Calculated properties

DFT-PBEsol gives Bi₃SbS₃ (P2₁/m) (remark: doubtful) an average electron effective mass of 0.26 mₑ. DFT-r2SCAN gives Zn₂Ge₃O₈ (C2/m) an average electron effective mass of 0.28 mₑ. DFT-HSE06 gives La2YIn3S6 (C2/m) (+0.75% biaxial strain in the (010) plane) (remark: doubtful) an average electron effective mass of 0.83 mₑ. DFT-r2SCAN predicts that Mg₂Cd₃ZnO₆ (P2/m) (-1% axial strain in the [010] direction) has an average electron effective mass of 0.21 mₑ. DFT-HSE06 gives NaGeBiTe₃ (P3m1) (+2% axial strain in the [0001] direction) an average electron effective mass of 0.18 mₑ. vdW-DF-C09 gives CdAs2S4 (R-3m) an average electron effective mass of 0.21 mₑ. DFT-PBEsol predicts that In₅AlAs₂P₄ (P1) (under biaxial strain of -0.5% in the (010) plane) has an average electron effective mass of 0.06 mₑ. BLYP predicts that MgCd₃S₂Se₂ (R3m) has an average electron effective mass of 0.12 mₑ. DFT-PBEsol gives BaLuAgS₃ (Cmcm) (under biaxial strain of +1% in the (001) plane) an average electron effective mass of 0.65 mₑ. DFT-PBEsol predicts that monoclinic MgWO₄ has an average electron effective mass of 2.27 mₑ. LAK predicts that Ag₂HfSO₆ (Fm3̄m) (at a pressure of 10 GPa) has an average electron effective mass of 0.34 mₑ. mTASK predicts that CuAsSeTe (R3̄m) has an average electron effective mass of 0.14 mₑ.